Compound & Symmetry & System & Theory & Result \\
\hline
GdHfN2 & #166 & neutral N vacancy & r2SCAN & change in total supercell magnetisation on introducing a vacancy 0.33 μ_B \\
Sr2MgH6 (01-12) surface & #164 & - & r2SCAN & specific surface energy 0.56 J m-2 \\